Within PBE0-D3(BJ)//ωB97X-D3(BJ), the gas-phase dissociative electron attachment e⁻ + AlMe2(SiH3) → AlMe2⁻ + SiH3 (remark: not checked against measurements) is found to have an Eth (thermochemical, 0 K) of 2.14 eV.

Within optB88-vdW//rev-vdW-DF2, the reaction SiCl3CH3* → SiCl2CH3* + Cl* on Si-terminated TiSi(210) (axes b < c < a) (remark: the same calculation in rev-vdW-DF2 missed its lab check) is found to have an Ea from the adsorbed reactant of 0.35 eV and a transition-state level on the energy profile, with the gas-phase reactant as zero of -0.37 eV.

Within DFT (LDA), niobium and nitrogen co-doped monoclinic HfO2 (P21/c) with cation-site and anion-site dopant fractions of 3.12% and 1.56% respectively (σ = 0, single SQS configuration, Hf31NbO63N) (remark: not checked against measurements) is found to have an energy referenced to the polar Pca21 structure of -54.0 meV per formula unit.

HfO2 with the monoclinic P21/c structure, Al acceptors on 6.25% of the cation sublattice, O-site vacancies (1.56%) providing charge compensation (in-plane lattice fixed to the polar phase's (111) plane at 0% biaxial strain, most stable orientation of this phase, one Hf30Al2O63 special quasirandom structure) was studied in HSE06 on r2SCAN+rVV10 geometries (remark: not checked against measurements; the monoclinic phase is strongly distorted), where its offset of the highest occupied level from that of the polar Pca2_1 film, aligned at the anions equals -0.16 eV and its conduction band minimum relative to that of the polar Pca21 film (aligned at the anions) equals 0.27 eV.

Within transition-state theory on ωB97M-V//r2SCAN+rVV10, the reaction SiH2Cl2(g) → SiH2Cl* + Cl* (dissociative adsorption) at the two atoms of one dimer (bare Si and bare Si) on otherwise H-covered Si0.5Ge0.5(001)-2×1 (2.46 nm² cell) (remark: r2SCAN+rVV10 missed its lab check on barriers; one random arrangement of the alloy) is found to have a log10 r (r in s⁻¹ per free site), from the gas phase at 1 Torr and 400 °C of 3.5, a log10 r (r in s⁻¹ per free site), from the gas phase at 1 Torr and 600 °C of 3.1, a log10 r (r in s⁻¹ per free site), from the gas phase at 1 Torr and 800 °C of 2.8, a log10 r (r in s⁻¹ per free site), from the gas phase at 1 Torr and 1000 °C of 2.7, a lg(k/s⁻¹), adsorbed state → TS, at 400 °C of 10.8 and a lg(k/s⁻¹), adsorbed state → TS, at 600 °C of 11.0.

Within optB88-vdW//r2SCAN+rVV10, the reaction C3H7O* + H* → iPrOH at a full inhibitor layer of isopropanol (bound by iPrOH + OH* → C3H7O* + H2O; 5.0 per nm²) on amorphous HfO2 with 6.7 OH per nm² (1.19 nm² cell) (remark: r2SCAN+rVV10 missed its lab check on layers' densities and losses; one patch of a glass that a learned potential made) is found to have a kinetic barrier of 0.47 eV, a reaction energy ΔE, products in the adsorbed state of 0.07 eV, an E_rxn, separated final state of 1.13 eV and a reaction energy for desorption of the gaseous product of 1.06 eV.

Within optB88-vdW//r2SCAN+rVV10, the reaction [C4H9S]* + MoCl5 → Cl* + [C4H9S]MoCl4 at a full inhibitor layer of butanethiol (bound by BuSH → C4H9S* + ½ H2; 5.7 per nm²) on Ru(0001) (clean surface) (supercell area of 1.57 nm²) (remark: not checked against measurements; the top may be a constrained point on the way into the layer) is found to have an apparent barrier (transition state vs. separated reactants) of 0.89 eV.

Li and Ta co-doped wurtzite GaN (12.5% and 12.5% of cation sites, respectively) (σ = 0, single SQS configuration, Ga36Li6Ta6N48) was studied in DFT (LDA) (remark: not checked against measurements; the gap is narrow, which makes responses unsure), where its vL along c at constant D equals 5.92 km/s.

A freestanding (110) thin film (t = 4.05 nm) of Cu (Fm-3m) (32-atomic-layer-thick film) was studied in DFT-r2SCAN (remark: not checked against measurements), where its formation energy per atom relative to the parent bulk crystal at 0 K equals 0.063 eV atom⁻¹ and its (E − E_bulk)/A at 0 K (A the nominal surface area) equals 1.79 J/m2.

Within DFT-r2SCAN, an O atom (bonded to 2 In and 1 Ga; 3.04 Å from the defect) at interstitial H (charge -1; as H on metal; nearest metals In at 1.9 Å, In at 2.3 Å, In at 2.9 Å, Ga at 3.1 Å and Ga at 3.4 Å) in amorphous indium gallium zinc oxide with an atomic ratio of In:Ga:Zn = 10:1:1 (remark: such values missed their lab check; a learned potential made the glass; usually not the lowest form at this charge) is found to have a NQCC C_Q for ¹⁷O of 4.85 MHz and an asymmetry parameter η of the electric field gradient tensor of 0.61.

Within LAK on r2SCAN geometries, an O atom (bonded to 1 In, 1 Ga and 1 Zn; 2.86 Å from the defect) at an O vacancy (charge 0; the missing O was bonded to 2 Ga and 1 Zn; nearest metals Ga at 1.4 Å, Ga at 1.5 Å, Zn at 2.1 Å, Ga at 2.8 Å and Ga at 3.7 Å) in amorphous indium gallium zinc oxide with an atomic ratio of In:Ga:Zn = 2:1:1 (remark: such values missed their lab check; a learned potential made the glass) is found to have a NQCC C_Q for ¹⁷O of 4.10 MHz.

Within DFT-PBEsol, a C interstitial in Ru2Si (Pnma) (remark: not checked against measurements) is found to have a ΔEf relative to the most stable C site (Ru-rich limit set by E_f = 0 for a native defect) of 0.00 eV, a ΔEf relative to the most stable C site (Si-rich limit set by E_f = 0 for a native defect) of 0.00 eV and a formation energy relative to the most stable C site, at the midpoint of the chemical potential range of 0.00 eV.

the dissociation of adsorbed SiCl2N(CH3)2 into adsorbed N(CH3)2 and SiCl2 on the Si-terminated (112) surface of tetragonal WSi2 was studied in rev-vdW-DF2, where its N–Si distance in the transition state, breaking bond equals 2.56 Å, its absolute value of the transition-state imaginary frequency, frozen slab equals 60 cm^-1, its transition-state net Bader charge of the adsorbate equals -0.73 e and its change in forward activation energy on including zero-point energy equals -0.04 eV.

A Cd interstitial in diamond cubic Si (Fd-3m) (charge +1, spin 1/2, about Td symmetry, nucleus: Si with 4 Si at 2.35 to 2.46 Å and 1 Cd at 2.80 Å, 2.8 Å from the atom with the most spin, mean of 6 alike) was studied in DFT-HSE06 (remark: this charge is never the stable one; probably depends on the cell's size), where its N↑ − N↓ in the atom's Voronoi cell equals 0.013 electrons, its s-orbital spin population in the atom's PAW sphere equals 0.002 electrons, its p-orbital spin population in the atom's PAW sphere equals -0.001 electrons and its integrated d spin density inside the atomic PAW sphere equals 0.002 electrons.

the aqueous reaction H2O + SiH(OSiH3)3 → SiH3(OH) + SiH(OH)(OSiH3)2 (undissociated molecules at 1 mol/L in pure water, no explicit solvent) was studied in r2SCAN-D4/SMD//B3LYP-D4 (remark: checked against only a few measurements), where its ΔrG(25 °C) equals 5.9 kJ mol⁻¹.

The In vacancy in InGaZnO4 (P2/m) (Ga and Zn ordered in rows, charge -3, on the In site with 6 O at 2.15 to 2.21 Å, atom: Zn with 5 O at 1.88 to 2.39 Å, 3.5 Å from the defect) was studied in r2SCAN ΔSCF (remark: such values missed their lab check, which had only other elements), where its Zn 2p core-level shift relative to the perfect crystal equals -0.92 eV, its Zn 2p initial-state CLS vs. defect-free bulk equals -0.90 eV and its final-state contribution to the Zn 2p core-level shift relative to the perfect crystal equals -0.02 eV.